At the r²SCAN+rVV10 level, H2 adsorbed on a full inhibitor layer of butyltrihydroxysilane (bound by Si(nBu)(OH)3 → SiC4H11O3* + ½ H2; 5.6 per nm²) on pristine (100) surface of TiN (1.78 nm² of surface per supercell) shows a min. d(H···H) between adsorbate and surface of 2.63 Å and a net Bader charge on the adsorbed molecule of 0.00 e. At the r²SCAN+rVV10 level, bis(ethylcyclopentadienyl)ruthenium adsorbed on θ-phase TaN(0001) capped by one monolayer of NH in the next N positions (0.89 nm² of surface per supercell) (remark: a structure isn't fully relaxed; crowded by its periodic images) shows a min. d(H···H) between adsorbate and surface of 1.92 Å and a net Bader charge on the adsorbed molecule of -0.01 e. According to r²SCAN+rVV10, tetrakis(dimethylamido)hafnium adsorbed on a full inhibitor layer of 3-hexyne (bound by hexyne + H* → C6H11*; 2.8 per nm²), less one molecule per cell, on OH-terminated wz-CoO(0001), 5.7 bridge-bonded OH per nm², a model for cobalt's native oxide (1.40 nm² of surface per supercell) (remark: it binds more strongly between the inhibitors) has a min. d(H···H) between adsorbate and surface of 1.86 Å, a z(Hf, precursor) − z(top heavy atom, undisturbed layer) of 0.9 Å and a net Bader charge on the adsorbed molecule of 0.02 e. At the r²SCAN+rVV10 level, H2 adsorbed on a full inhibitor layer of butylphosphonic acid (bound by BuPO3H2 + H* → PC4H10O3* + H2; 5.1 per nm²) on H-capped silicon (100)-(2×1) surface, one H on each atom of the dimers (1.18 nm² of surface per supercell) shows a min. d(H···H) between adsorbate and surface of 2.63 Å.